| formula | space group | case | method | calculated band gap [eV] |
|---|---|---|---|---|
| rock-salt BaTe | No. 225 | -1.5% axial strain in the [111] direction | PBE+D3 | 1.32 |
| TaSn₂S₃Se₃ | No. 156 | pressure: 1 GPa | PBE+D3(BJ) | 0.00 |
| SnSc2Te4 | - | sheet | HSE03 | 1.01 |
| LiBiTiSnO₆ | No. 146 | +0.75% axial strain in the [11-20] direction | DFT (PBEsol) | 2.22 |
| Na3Cl2I | P-3m1 | - | GW (G0W0 from LDA) | 5.01 |
| Mo3WS8 | Pmm2 | - | DFT (PBE) | 0.76 |
| Cd₃SSeTe | No. 156 | - | DFT (PBEsol) | 0.00 |
| K₃Br₂I | No. 139 | - | HSE06@PBE | 5.01 |